DFT results

LDA run on Lu3PdNi2 (P4/mmm) finished: mean density of states in a window of roughly ±0.2 eV centred on EF = 0.585 states/eV per atom
LDA run on rock-salt ZnS (Fm-3m) finished: mean density of states in a window of roughly ±0.2 eV centred on EF = 0.271 states/eV per atom, mean magnitude of the group velocity on the Fermi surface = 3.755 10⁵ m/s
PBEsol run on monoclinic Ta4W5 (C2/m), on the lattice of V4W5 finished: mean density of states in a window of roughly ±0.2 eV centred on EF = 0.415 states/eV per atom
LDA run on trigonal RuNiAl (P3m1) finished: mean density of states in a window of roughly ±0.2 eV centred on EF = 1.046 states/eV per atom, largest atomic spin magnetic moment = 0.000 μB
r2SCAN run on monoclinic Ta2NbVC3 (Cm), on the lattice of Ta2HfVC3 finished: mean density of states in a window of roughly ±0.2 eV centred on EF = 0.436 states/eV per atom
HSE06 run on monoclinic Pd7Al3 (C2/m) finished: mean density of states in a window of roughly ±0.2 eV centred on EF = 0.227 states/eV per atom
TPSS run on tetragonal CaNiSn (P4/nmm), -1% uniaxial strain along [001] finished: mean density of states in a window of roughly ±0.2 eV centred on EF = 0.714 states/eV per atom
optB86b-vdW+U run on LaCeCu2Si2 (P-3m1) finished: mean density of states in a window of roughly ±0.2 eV centred on EF = 1.375 states/eV per atom, spin polarization P close to the Fermi level = 57.17 %, largest atomic spin magnetic moment = 0.564 μB
r2SCAN run on monoclinic PtAuO2 (P2/m) finished: mean density of states in a window of roughly ±0.2 eV centred on EF = 0.339 states/eV per atom
LDA run on tetragonal Hf5IrIn4 (P4/mmm) finished: mean density of states in a window of roughly ±0.2 eV centred on EF = 0.701 states/eV per atom
PBEsol run on orthorhombic MoWCu2Rh2 (Imm2) finished: mean density of states in a window of roughly ±0.2 eV centred on EF = 1.028 states/eV per atom
HSE06 run on tetragonal Sc4PtAg3 (P4/mmm) finished: mean density of states in a window of roughly ±0.2 eV centred on EF = 0.545 states/eV per atom
r2SCAN run on CaMg2Ru (Cmcm) finished: mean density of states in a window of roughly ±0.2 eV centred on EF = 0.470 states/eV per atom
PBEsol run on β-Cr2N (P-31m), +2% uniaxial strain along [1-100] finished: mean density of states in a window of roughly ±0.2 eV centred on EF = 1.015 states/eV per atom, strain-induced change in total energy = 3.879 meV/atom, uniaxial stress (+ tensile, − compressive) = 7.056 GPa
HSE06 run on orthorhombic W3Nb3Pt2 (Pmm2) finished: mean density of states in a window of roughly ±0.2 eV centred on EF = 0.721 states/eV per atom, G_VRH = 107.4 GPa, VRH Young's modulus = 284.4 GPa, VRH Poisson's ratio = 0.323, vL (polycrystal) = 5.145 km s⁻¹, transverse sound velocity vt of the polycrystalline aggregate = 2.629 km s⁻¹
r²SCAN+SOC run on hexagonal Cd2WMoN4 (P-6m2) finished: mean density of states in a window of roughly ±0.2 eV centred on EF = 0.113 states/eV per atom
r²SCAN+rVV10 run on AuSnBi (F-43m) finished: mean density of states in a window of roughly ±0.2 eV centred on EF = 0.356 states/eV per atom, mean magnitude of the group velocity on the Fermi surface = 7.052 10⁵ m/s, ΔE relative to I4mm = -67.93 meV/atom
MS-B86bl run on hexagonal ZrAl2 (P6_222), on the lattice of ZrSi2 finished: mean density of states in a window of roughly ±0.2 eV centred on EF = 1.205 states/eV per atom
HSE06 run on tetragonal TaRh (P4/nmm) finished: mean density of states in a window of roughly ±0.2 eV centred on EF = 0.571 states/eV per atom, mean magnitude of the group velocity on the Fermi surface = 5.644 10⁵ m/s
HISS run on orthorhombic Hf3InP (Cmcm), +1.6% uniaxial strain along [010] finished: mean density of states in a window of roughly ±0.2 eV centred on EF = 0.509 states/eV per atom
N12-SX run on tetragonal Sc2TiZnN (P4/mmm) finished: mean density of states in a window of roughly ±0.2 eV centred on EF = 0.299 states/eV per atom
HSE06 run on Mn2InN (P63/mmc) (remark: not the ground state) finished: mean density of states in a window of roughly ±0.2 eV centred on EF = 0.297 states/eV per atom, spin polarization P close to the Fermi level = 34.02 %, largest atomic spin magnetic moment = 3.250 μB
rVV10 run on trigonal NbHf2Se2Te4 (P3m1) finished: mean density of states in a window of roughly ±0.2 eV centred on EF = 0.634 states/eV per atom
r2SCAN run on Nb4Au (Fmmm), -2.4% uniaxial strain along [001] finished: mean density of states in a window of roughly ±0.2 eV centred on EF = 0.915 states/eV per atom, strain-induced change in total energy = 4.740 meV/atom, uniaxial stress (+ tensile, − compressive) = -3.508 GPa